With MS-PBEl, we obtain for Al4N2PAs [R3m, rhombohedral] (remark: doubtful: it includes the strain energy of another functional's geometry) a formation energy of -0.58 eV atom⁻¹. With DFT-PBEsol, we obtain for MgSm2Y [P4mm] a crystal density of 5.609 g/cm3, an avg. NN distance r_NN of 3.351 Å, a cell parameter a of 3.696 Å, a c lattice constant of 8.971 Å and a ⟨d_NN⟩ (Sm site, 12-fold coordination) of 3.597 Å.